DFT results

[r2SCAN+rVV10] C2H4 adsorbed on hydroxylated α-cristobalite SiO2(101) with 4.9 single Si–OH groups per nm², molecularly adsorbed at 0.61 per nm²: E_def(surface) = 0.06 eV, adsorbate distortion energy = 0.00 eV, E_int between the deformed adsorbate and surface = -0.40 eV, nonlocal dispersion contribution to the adsorption energy = -0.14 eV, change in zero-point energy upon adsorption = 0.04 eV, highest harmonic wavenumber of the adsorbate = 3220 cm⁻¹
[ωB97X-D3(BJ)] gaseous SnMe2(OH)2⁺, doublet, cation of: dihydroxodimethyltin: stockholder (Hirshfeld) charge on Sn = 0.81 e, sum of Hirshfeld atomic charges within each CH3 ligand = 0.07 e, Hirshfeld q(OH) per ligand = 0.02 e, net Hirshfeld spin population at the Sn site = 0.00, sum of Hirshfeld atomic spin populations within each CH3 ligand = 0, spin population of each hydroxido ligand (Hirshfeld) = 0.50
[rev-vdW-DF2] dissociation step *CH3CH(C)NC(CH3)O → *CH3C(O)N + *CH3CHC on the (0001) facet of Co (remark: not checked against measurements): reaction energy E_rxn, non-interacting separate adsorbates = -0.33 eV
[RPBE//rev-vdW-DF2] SiH2F2/Mo(321) (remark: the same calculation in rev-vdW-DF2 missed its lab check on binding energies; some starts fell apart, so it may be short-lived): ΔG of adsorption at 200 °C and a pressure of 10 Pa, harmonic adsorbate model = -0.19 eV, ΔG of adsorption at 300 °C and a pressure of 10 Pa, harmonic adsorbate model = 0.06 eV, ΔG of adsorption at 400 °C and a pressure of 10 Pa, harmonic adsorbate model = 0.31 eV
[DFT (LDA)] tetragonal (P42/nmc) Hf0.5Zr0.5O2 with Sr on 6.25% of the cation sites and compensating vacancies on 3.12% of the O sites, clamped to the polar phase's (001) plane at -2% biaxial strain, in its own lowest orientation, one quasi-random Hf15Zr15Sr2O62 cell (remark: the same calculation in r2SCAN+rVV10 missed its lab check; the tetragonal cell is distorted, and is tetragonal only on average): mean static dielectric constant at fixed strain = 29.7, static dielectric constant ε33 along the film normal (fixed strain, 4-fold axis along the normal) = 26.3, smallest principal static relative permittivity, strain-clamped = 23.9, intermediate principal value of the clamped static dielectric tensor = 27.7, highest principal static relative permittivity at constant strain = 37.5
[ωB97M-V//ωB97X-D3(BJ)] gaseous SnH2, name: tin dihydride (remark: not checked against measurements): vertical ionization energy = 8.94 eV, IE_ad (cation made up of loosely associated fragments) = 7.72 eV, vertical electron affinity = 1.10 eV, adiabatic electron affinity (AEA) = 1.14 eV, vertical detachment energy (VDE) of the anion = 1.12 eV
[DFT (r2SCAN)] amorphous Ga-Zn oxide (Ga:Zn = 1:2), Zn atom (bonded to 4 O at 1.94 to 2.02 Å) (the 2nd highest in coupling of 3 such), defect-free, quenched sample 2 (remark: such values missed their lab check; a learned potential made the glass): C_Q (e²qQ/h) of ⁶⁷Zn = -5.9 MHz, ηQ = 0.11
[RPBE//PBE0-D3(BJ)] gas-phase reaction Al(N(CH3)2)(C2H5)2 → AlH(N(CH3)2)(C2H5) + C2H4 (remark: the same calculation in ωB97M-V missed its lab check on main-group barriers): Eyring activation enthalpy at 298 K (single step) = 144.5 kJ mol⁻¹
[PBE0-D3(BJ)] gas-phase reaction YCl2(OtBu) → YCl2 + OtBu: length of the Y-O bond to the dissociating ligand before dissociation = 1.965 Å, Σ(Wiberg-Mayer bond orders) to the leaving ligand = 1.05, reciprocal of the compliance constant of the bond that breaks = 351 N/m, Bader fragment charge of the leaving ligand before dissociation = -0.67 e, electronic dissociation energy to unrelaxed fragments = 497 kJ mol⁻¹
[HSE06 on r2SCAN+rVV10 geometries] Ge-doped o-ZrO2 (Pca2₁) at 6.25% of the cation sites, with the dopants layered in successive adjacent cation planes perpendicular to b, Zr30Ge2O64 cell at zero stress, coherent polarization reversal along the Pbcm pathway, O ions moving across the cation planes (remark: not checked against measurements): polarization reversal barrier = 221.0 meV per formula unit
[RPBE ΔSCF on r2SCAN+rVV10 geometries] clean RuAl(110) slab, Si atom (in C5H16NSi2; bonded to N and 2 C, and to Ru of the surface) of reacted SiMe3(NHSiMe3) (split into C5H16NSi2 (on Ru) and CH3 (on Ru)), areal coverage of 1.00 per square nanometer (remark: its lab check passed, but had no case like this; other products may be lower): Si 2p3/2 binding energy (referenced to the Fermi level, calibrated to one measured line) = 99.98 eV
[PW6B95-D3(BJ)//ωB97X-D3(BJ)] homogeneous gas-phase protolytic reaction between SiH2Cl2 and (CH3)3CNH2 producing SiHCl2NHC(CH3)3 and H2 (remark: the same calculation in ωB97M-V missed its lab check on activation energies): 298 K activation enthalpy for the singlet channel measured from the separated-reactant asymptote = 126.8 kJ mol⁻¹
[hybrid DFT (HSE06)] tetragonal Pt5AgSi [#123], at the r2SCAN equilibrium geometry: G/A (ballistic) across (001) = 0.840 ×10¹⁵ S/m², G/A (ballistic) across (100) = 0.832 ×10¹⁵ S/m², G/A (ballistic) across (110) = 0.831 ×10¹⁵ S/m², G/A (ballistic) across (101) = 0.867 ×10¹⁵ S/m², G/A (ballistic) across (111) = 0.834 ×10¹⁵ S/m²
[scalar-relativistic PBE0] an isolated pair of neutral Mo and Hg atoms, lowest electronic state found, relative to the separate atoms (remark: not checked against measurements): interaction energy ΔE_int at 1.5 Å = 35.42 eV, interaction energy ΔE_int at 1.6 Å = 24.51 eV, interaction energy ΔE_int at 1.8 Å = 11.56 eV, interaction energy ΔE_int at 2 Å = 5.095 eV, interaction energy ΔE_int at 2.2 Å = 2.031 eV, interaction energy ΔE_int at 2.4 Å = 0.623 eV
[RPBE + defect scattering theory] Rh [Fm-3m], Ir on Rh's site (remark: spin-orbit coupling would change it): specific residual resistivity (dilute limit) = 0.161 μΩ cm per at.%
[HSE06 ΔSCF on r2SCAN geometries] monoclinic HfZrO4 [#7], F substituting for O adjacent to Si substituting for Hf, polar orthorhombic phase, Hf and Zr in alternate (001) planes, charge +1, on the O site with 2 Hf at 2.04 to 2.13 Å and 1 Zr at 2.17 Å, atom: F with 1 Hf at 2.07 Å, 1 Zr at 2.19 Å and 1 O at 2.63 Å, part of the defect (remark: such values missed their lab check, which had only other elements): F 1s core-level binding energy shift relative to substitutional F on the O site in charge state +1 = -0.87 eV